Computed values

Compound; Symmetry; System; Functional; Remark; Result
gas-phase adduct of GaF3 with SiH4 preceding the silylation step that forms Ga(SiH3)F2 and HF; -; spin multiplicity 1; PBE0-D3(BJ)//ωB97X-D3(BJ); not checked against measurements; enthalpy relative to the separated reactants at 298 K -31.8 kJ mol⁻¹
polar orthorhombic (Pca21) Hf0.5Zr0.5O2 with Ba on 9.38% of the cation sites and compensating vacancies on 4.69% of the O sites; -; stress-free, one quasi-random Zr15Hf14Ba3O61 cell, single domain, axis 1 the long one and 3 along the polarization as counted from fluorite; r2SCAN+rVV10; "not checked against measurements; a more distorted form of the stress-free polar phase is lower"; "piezoelectric stress coefficient e33 -1.88 C/m²; piezoelectric stress coefficient e31 -0.47 C/m²; piezoelectric stress coefficient e32 -2.43 C/m²; piezoelectric stress coefficient e15 -0.11 C/m²; piezoelectric stress coefficient e24 0.31 C/m²"
orthorhombic NiSi; Pnma, no. 62; substitutional Ru impurity at the Ni site (RuNi), chemical potentials bounded by the elemental phases or spontaneous vacancy formation, competing compounds not considered; optB86b-vdW on r2SCAN geometries; not checked against measurements; "solution energy of Ru under Ni-rich conditions, relative to bulk Ru -0.05 eV; solution energy of Ru under Si-rich conditions, relative to bulk Ru -1.03 eV"
complexation reaction [Ru(H2O)6]³⁺ + C7H3NO4²⁻ = [Ru(C7H3NO4)(H2O)3]⁺ + 3 H2O in water; -; ligand, in any protonation state: dipicolinate; r2SCAN-D4/SMD//B3LYP-D4 with no outer waters; "the same calculation in ωB97M-V/SMD missed its lab check; the method's mean absolute error on like measurements is 8.8 log units"; log₁₀ K_bind (25 °C) 41.0
H-terminated Ge(111); -; "reaction Ge2H6(g) + H* → GeH3* + GeH4(g) (exchange with a surface group; the molecule's Ge atom gives one of its own H atoms to the leaving group, and takes the surface's) at a surface Ge atom, surface supercell of 1.25 nm²"; r2SCAN+rVV10; -; "ZPE contribution to the adsorption energy of the precursor state before reaction 0.02 eV; difference in zero-point energy between the separated products and the separated reactants (products minus reactants) -0.01 eV"
manganese substituted for rhodium at the coincidence interface of RhAl(110) and oxygen-terminated alpha-quartz SiO2(0001); -; A = 1.25 nm² per solute, coincidence lattice of 10:6 surface meshes, azimuthal rotation 0°, SiO2 strained by 0.9% and -1.1%; PBEsol; "not checked against measurements; an idealized interface, with no sites tried inside the SiO2; the partner has distorted"; energy of the solute at its most stable segregation site minus that on a substitutional site in bulk RhAl -2.35 eV
unimolecular decomposition of N2O(g) to NO(g) and N(g); -; parent molecule: nitrous oxide; CCSD(T)//ωB97X-D3(BJ); not checked against measurements; bond dissociation energy at 0 K 4.79 eV
reactant-side complex (MoOCl4 + HOSiH2OSiH2OH → MoO(OSiH2OSiH2OH)Cl3 + HCl, gas phase); -; "singlet; path: proton relay through the neighboring OH; second reactant: a molecular model of a pair of neighbouring silanols; surface modeled: silica"; ωB97X-D3(BJ); -; "length of the Mo–Cl bond that is cleaved in the reaction 2.34 angstrom; Mo-Cl MBO (bond broken on reaction) 0.96; length of the H–O bond that is cleaved in the reaction 0.97 angstrom; H-O MBO (bond broken on reaction) 0.91; d(Mo–O) for the bond formed by the reaction 2.40 angstrom; Mayer bond order of the Mo–O bond formed in the reaction 0.22"
zinc blende BP; F-43m, no. 216; substitutional Ga impurity at the B site (GaB); DD-RSH-CAM; -; "dNN(Ga–P) at q = 0 2.18 angstrom; displacement of Ga from the lattice site in charge state 0 0.02 angstrom"
amorphous Al2O3 with 7.2 OH per nm²; -; "reaction O-H* + MoO2Cl2 → O-MoO2Cl* + HCl at a full inhibitor layer of 1,2,4-triazole (bound by triazole + OH* → C2H2N3* + H2O; 2.7 per nm²), 1.11 nm² cell, gas at 10 Pa"; transition-state theory on r2SCAN+rVV10; "not checked against measurements; one patch of a glass that a learned potential made; the slab has a lower form; with estimated vibrations"; "−kB d ln k_des/d(1/T) of the gaseous product at 400 °C 0.31 eV; log10 of the prefactor of desorption of the gaseous product in s⁻¹ at 400 °C 15.1; log10 of the rate coefficient for desorption of the gaseous product in s⁻¹ at 400 °C 12.8"
gas-phase dissociation GeH2MeCl → GeHMeCl + H; -; -; r2SCAN-D4//ωB97X-D3(BJ); not checked against measurements; bond dissociation energy at 0 K 3.39 eV
the reaction CH2CHCHCH2O* → CH2CHCHCH2* + O* on Rh(111); -; -; RPBE//rev-vdW-DF2; -; reaction barrier measured from the adsorbed reactant 0.71 eV
Ga-P bond breaking by OH⁻(aq) in GaP modeled as a Ga(OH)2(H2O)-PH2 cluster; -; 4 more waters included explicitly, 1 mol dm⁻³ etchant, proceeds by hydrolysis; LC-ωPBE-D3(BJ)/SMD//B3LYP-D4; "this method missed its lab check; the vibrations don't confirm a saddle; includes the metal's uptake of water; the metal may hold too few waters"; G_rel of the first TS (Ga-O forming, Ga-P breaking) at 25 °C, referenced to the free reactants 41.7 kJ mol⁻¹
HfAl2O5 glass; -; reaction Hf-O + H2O → Hf-OH + H-O of one molecule with one Hf-O bond, one 2.07 Å bond, chosen for its low-lying saddle point, between the attacked Hf (bonded to 7 O) and the leaving O (bonded to 2 Al and 1 Hf, at 103° and 104° to the bond); PBE0-D3(BJ) on r2SCAN+rVV10 geometries; "barely checked against measurements; a learned potential made the glass; other bonds change too; probably about 0.2 eV too low, to judge by coupled cluster on molecules; the search is unsure in glasses with a metal; the attacked bond doesn't fully break; includes a lasting rearrangement of the glass"; transition-state energy relative to the gas-phase molecule and pristine glass -0.05 eV
Co-substituted Σ5 (310)[001] STGB (Ni site) of CsCl-type NiAl; -; 3.86 solute atoms/nm²; PBEsol + Landauer transport; "the same calculation in r2SCAN missed its lab check on pure metals' clean boundaries; the solute hardly binds there; the solute's site lies off the boundary plane; what a magnetic solute adds depends strongly on the functional; the functionals differ on the solute's moment; may not be converged; its magnetic state is unsure"; "ΔγGB (specific resistance change from the clean GB) 0.126 fΩ m²; RA product 0.682 fΩ m²; mean electron reflectivity 40.7 %; ballistic Landauer conductance per unit area 0.5966 ×10¹⁵ S/m²"
ZnO; P63mc; I2 stacking fault on (0001), with 10×10²⁰ free electrons per cm³; LDA on r2SCAN geometries; not checked against measurements; fault energy per unit area 41.4 mJ/m²
HfO2 glass; -; reaction Hf-O + H2 → Hf-H + H-O of one molecule with one Hf-O bond, arithmetic mean across 3 typical bonds; rev-vdW-DF2 on r2SCAN+rVV10 geometries; "the same calculation in r2SCAN+rVV10 missed its lab check on reaction energies; a learned potential made the glass; the search is unsure in glasses with a metal; at some sites the attacked bond doesn't fully break"; product-state energy with the free molecule plus empty glass as the zero of energy (negative = more stable) 1.97 eV
amorphous In-Zn oxide (In:Zn = 1:3); -; "Zn atom (bonded to 4 O; 3.28 Å from the defect) at an O vacancy (charge +2; the missing O was bonded to 2 In and 2 Zn; nearest metals In at 1.6 Å, Zn at 2.8 Å, In at 2.8 Å, Zn at 3.2 Å and Zn at 3.2 Å)"; LAK on r2SCAN geometries; "such values missed their lab check; a learned potential made the glass; includes a lasting rearrangement of the glass"; C_Q(⁶⁷Zn) -24.6 MHz
glassy phosphosilicate network of composition Si32P4O74 with 0.125 P atoms per Si; -; reaction P-O + HCl → P-Cl + H-O of one molecule with one P-O bond, one representative bond, r = 1.57 Å, attacked atom P (neighbors O ×4), leaving atom O (neighbors P ×1, Si ×1, bond angle 134°); r2SCAN+rVV10; the glass is a bond-switching model; "zero-point energy correction to the pre-reaction complex energy (relative to the free gas and the empty glass) 0.05 eV; ΔZPE of reaction (vs. free molecule + bare glass) 0.13 eV"
silicon (100) surface (2×1) whose dimers each carry one hydrogen atom and one OH group, with all the groups on the same side of the row; -; "O atom (in C5H2F6O2; bonded to H and C; accepting an H bond from O, donating an H bond to O) of reacted hexafluoroacetylacetone (enol) (inserted into a surface Si-Si bond), θ = 0.85 nm⁻²"; PBEsol ΔSCF on r2SCAN+rVV10 geometries; "its lab check passed, but had no case like this; other products may be lower"; O 1s core ionization energy (relative to the vacuum level of the surface with no adsorbate, calibrated using one experimental peak) 538.24 eV
non-crystalline In-Ga oxide of metal composition In:Ga = 1:2; -; "O atom (bonded to 3 In and 1 Ga; 3.96 Å from the defect) at an O vacancy holding one H (charge -1; as H on metal; the missing O was bonded to 1 In and 3 Ga; nearest metals In at 2.0 Å, Ga at 2.1 Å, Ga at 2.2 Å, Ga at 2.4 Å and Ga at 3.2 Å)"; r²SCAN; "not checked against measurements; a learned potential made the glass; metals trap two of the electrons, and in HSE06 such forms are almost never as stable as charge +1; without the cell's charged background, about 0.2 eV higher per unit of positive charge; with the core hole its sign may differ"; "initial-state contribution to the O 1s binding energy shift from the average over O atoms in the defect-free film -0.02 eV; O 1s binding energy shift in the initial-state approximation, relative to the same atom without the defect 0.13 eV"
amorphous Si3N4 bearing 4.3 NH2 groups and 4.3 NH groups per square nanometer; -; "surface N atom (bonded to 3 Si; 3.6 Å below the adsorbate-free surface's top heavy atom) beside intact adsorbed Sn(NMe2)4, θ = 0.86 nm⁻²"; r2SCAN ΔSCF on r2SCAN+rVV10 geometries; "its lab check passed, but had no case like this; one small patch, and a learned potential made the glass; the surface is metastable, as it has a lower form; partly dissociated, with a bond stretched by over 18%; a bond of the surface opens"; "N 1s core ionization energy (relative to the vacuum level of the surface with no adsorbate, calibrated using one experimental peak) 401.24 eV; N 1s CLS relative to the substrate component 0.22 eV; initial-state contribution to the N 1s core-level shift relative to the substrate peak 0.48 eV; N 1s core-level shift from the substrate line (final-state part only) -0.26 eV"
solid Rh(C15H23Si2)(cod) (C15H23Si2 has SMILES C[Si](C)(C)c1cc([Si](C)(C)C)[c-]2ccccc12); -; molecular crystal, SG P21/c, 4 f.u./primitive cell, hypothetical packing modeled on the Co analog; r2SCAN-D4//rev-vdW-DF2; the same calculation in rev-vdW-DF2 missed its lab check on differences between like compounds; "static-lattice sublimation energy 112.9 kJ mol⁻¹; heat of sublimation at 298 K (approximated as static energy − 2RT) 107.9 kJ mol⁻¹; D4 term of the sublimation energy excluding zero-point and thermal effects 95.3 kJ mol⁻¹"
second transition state in the aqueous cleavage of the Si-O bond of Si(OH)3-OB(OH)3⁻ (a cluster model of borosilicate glass) by water; -; "3 further explicit waters, in pure water, associative path; at this point: 2 H transfers"; B3LYP-D4/C-PCM; -; "internuclear distance of the scissile Si–O bond to the leaving group 1.770 angstrom; absolute value of the imaginary frequency 712 cm⁻¹"